Simulation summary

formula  case  method  remark  result
amorphous InGaZnO4 with 6.9 OH per nm²  band of the bend of OH bonded to two Zn (mixed with the twist of SiH2 bonded to two O; torsion of OH bonded to Si; the higher in wavenumber of 2 such; one mode per cell) at the reacting site after the step O-SiH3* + H2O → O-SiH2(OH)* + H2 (earlier: SiH3(NiPr2) binds at O-H and loses NiPr2 as HNiPr2), 1.2 nm² cell  r2SCAN+rVV10  one small patch, and a learned potential made the glass; the product may have lower forms  share of the named motion in the band 50 %
iodine-doped SnO2 (space group P42/mnm) with 3.12% of the oxygen substituted (1.7×10²¹ dopant atoms/cm³)  neutral dopant array, unrelaxed cell (undoped r2SCAN lattice), site symmetry m, SOC off  LAK on r2SCAN geometries  not checked against measurements; the host is distorted throughout the cell; another form is close in energy, and other methods may prefer it  band velocity relative to the undoped band's (corrected for the array's band folding, at the Fermi surface) 0.93; spectral weight kept by the unfolded band (at the Fermi surface) 88 %; share of the band on I (at the Fermi surface) 3.1 %; share of the band on the replaced atom before doping (at the Fermi surface) 1.4 %